Computed values

We ran DFT-r2SCAN on LaPb2TaO6 (space group C2/m, monoclinic) and found that its CBM effective mass is 0.38 m0.
We ran DFT-PBEsol on ScGaP2O8 (space group P-4, tetragonal) (+2% (001) biaxial strain) and found that its CBM effective mass is 0.72 m0.
When rock-salt RbBr (space group Fm-3m, cubic) (uniaxial strain ε = -1% along [001]) is calculated with PBE+D3(BJ), the CBM effective mass is 0.37 m0.
When GeSi5N8 (space group Pm, monoclinic) (under +2.25% shear between [001] and [010]) is calculated with DFT-PBEsol, the CBM effective mass is 0.50 m0.
When In2ScN3 (space group Cmc21, orthorhombic) is calculated with DFT-PBEsol, the CBM effective mass is 0.36 m0.
When wurtzite AlSb (space group P63mc, hexagonal) (+1% (11-20) biaxial strain) is calculated with DFT-PBE, the CBM effective mass is 0.15 m0. In experiments on unstrained AlSb (F-43m), the electron mass is 0.3 m_e (optical).
We ran r2SCAN+rVV10 on Al2NP (space group P-6m2, hexagonal) and found that its CBM effective mass is 0.16 m0.
When BaCaSn2O6 (space group P4mm, tetragonal) is calculated with vdW-DF-cx, the CBM effective mass is 0.16 m0.
We ran DFT-PBE on K2TaSbO6 (space group P4/mmm, tetragonal) and found that its CBM effective mass is 0.22 m0.
We ran DFT-PBE on Li2TaNbO6 (space group P4/mmm) and found that its CBM effective mass is 0.40 m0.
We ran revPBE on SiGeS4 (space group P21, monoclinic) and found that its CBM effective mass is 1.23 m0.
When K4ZnSb2 (space group C2221, orthorhombic) is calculated with WC, the CBM effective mass is 0.18 m0.